First-principles data

solid Mo(C4H7)(C5H5)(CO)2 (C4H7 has SMILES C=C([CH2-])C), molecular crystal, space group P21/c, 4 formula units per primitive cell, hypothetical packing copied from the Cr analogue by rev-vdW-DF2 (remark: this method missed its lab check on differences between like compounds) => zero-point energy difference (gas − solid) -4.0 kJ mol⁻¹
sublimation 1/2 Ga2(C7H10F6NO2)2(Me)4(s) → GaC9F6H16NO2(g) (C7H10F6NO2 has SMILES COCCNCC([O-])(C(F)(F)F)C(F)(F)F), molecular crystal, space group P21/c, 2 formula units per primitive cell, hypothetical packing copied from the In analogue by rev-vdW-DF2 (remark: this method missed its lab check on differences between like compounds; the molecule's bonds changed as the crystal relaxed, so its structure may be wrong) => zero-point energy difference (gas − solid) -5.4 kJ mol⁻¹
solid Fe2(C2H4OSe2)(CO)6 (C2H4OSe2 has SMILES [Se-]COC[Se-]), molecular crystal, space group P21, 2 formula units per primitive cell, an ordered model of a disordered crystal by rev-vdW-DF2 (remark: this method missed its lab check on differences between like compounds) => zero-point energy difference (gas − solid) -3.4 kJ mol⁻¹
solid Fe(C5H7O3)3 (C5H7O3 has SMILES COC(=O)C=C(C)[O-]), molecular crystal, space group P-1, 2 formula units per primitive cell, hypothetical packing copied from the Al analogue by rev-vdW-DF2 (remark: this method missed its lab check on differences between like compounds) => zero-point energy difference (gas − solid) -4.9 kJ mol⁻¹